r2SCAN predicts that the (100) surface of CaRh2Al2 (P4/nmm) (4.3 Å film) has a workfunction of 3.05 eV.
HSE06 predicts that ordered Cd0.5Zn0.5S (Cm) has an E_f of -0.87 eV per atom.
rev-vdW-DF2 gives ordered TaW0.8Mo0.2 (P4/mmm) (remark: doubtful: it includes the strain energy of another functional's geometry) an E_f of -0.12 eV per atom.
MS1 gives TiNbMn4 (P-3m1) (remark: doubtful: it includes the strain energy of another functional's geometry) an E_f of -0.05 eV per atom.
PBEsol predicts that Ir3Se2Te4 (C2/m) has a volume per atom of 22.0 Å³/atom.
HSE06 gives a neutral Sn interstitial in SnMoTe4 (P-6m2) (24-atom cell) a mean density of states in a window of roughly ±0.4 eV centred on E_F of 0.272 states/eV per atom.
r2SCAN gives Au-site Y in fluorite-type AuIn2 (1 in 8) (remark: doubtful) a mean density of states in a window of roughly ±0.4 eV centred on E_F of 0.340 states/eV per atom.
rVV10 predicts that In-site Re in Bi2Te3-type In2Te3 (R-3m) (1 in 14) has a mean density of states in a window of roughly ±0.4 eV centred on E_F of 0.459 states/eV per atom.
HSE06 predicts that the (100) surface of InAlO3 (Pnma) (5.2 Å film) has a VBM depth below vacuum of 7.25 eV.
MACE-MPA-0 (machine-learned potential) predicts that a neutral In vacancy in HfNbIn (I4mm) (27-atom cell, from the pure elements) has a defect formation enthalpy ΔH_f of 2.63 eV.
HSE06 predicts that a (001) film of InSn2 (about 7 Å thick, with Si for the outermost Sn) (remark: doubtful) has a workfunction of 4.77 eV.
MACE-MPA-0 (machine-learned potential) gives a neutral interstitial H atom in Ca2MnGe2 (C2/m) (30-atom cell, from the pure elements) a defect formation enthalpy ΔH_f of -0.63 eV.